Computed values

We ran r2SCAN on Ni$_{5}$InTe in P4/mmm and found that its nearest neighbours (Ni–Te) is 2.52 Å, its nearest neighbours (Ni–In) is 2.61 Å and its nearest neighbours (Ni–Ni) is 2.61 Å.